DFT results

Crystal & Space group & System & Functional & Remark & Specific surface energy [J/m^2] \\
\hline
orthorhombic CaCd24Mg7Te32 & Fmm2 & (110) slab & r2SCAN & - & 0.71 \\
cubic MgPd6Sb & Fm-3m & (110) slab & r2SCAN & - & 1.50 \\
monoclinic CdCu2GeSe3Te & Cm & (100) slab & r2SCAN+rVV10 & may be polar & 0.57 \\
orthorhombic Ga7HoNi5 & Imm2 & (101) slab, no spin & r2SCAN & - & 1.41 \\